1. clean Si(111) 2×2 surface with Si adatoms, reaction B2H6(g) → BH3* + BH3(g) (dissociative adsorption; one BH3 stays on the Si rest atom) at an adatom and the nearest rest atom (bare Si and bare Si), 1.54 nm² simulation cell: RPBE//r²SCAN+rVV10 (remark: not checked against measurements) E_ads of the unreacted molecule (negative = bound) 0.17 eV, E_rxn (separated products vs. separated reactants) 0.71 eV
2. α-cristobalite SiO2(101) with 4.9 single silanols per nm², etch step (*O)3Si(OH) + HCOOH(g) → (*O)2Si(OCHO)(OH) + *OH (HCOOH breaking the Si-O back bond), 1.63 nm² cell: HSE06-D3(BJ)//r²SCAN+rVV10 (remark: not checked against measurements) adsorption energy ΔE_ads of the unreacted species (more negative = more strongly bound) -0.83 eV, reaction energy from separated reactants to product 0.71 eV, product energy relative to the separated reactants at the best site found -0.10 eV